DFT results

Co [P6_3/mmc], close-packed step edges (alternating A/B) on the (0001) face, not reconstructed, height of one monolayer | LDA on rescaled PBEsol geometries (remark: the same calculation in r2SCAN+rVV10 missed its lab check) | line energy of an isolated step (extrapolated from terraces 4.3 to 10.6 Å wide): 207.1 meV/Å
W [Im-3m], step edge parallel to [0-11] (vicinal tilt toward (100)) between (211) terraces, not reconstructed, height of one monolayer | RPBE on rescaled PBEsol geometries (remark: the same calculation in r2SCAN+rVV10 missed its lab check; depends on the convention for the terraces' area, here their perpendicular projection) | line energy of an isolated step (extrapolated from terraces 4.6 to 15.5 Å wide): 138.3 meV/Å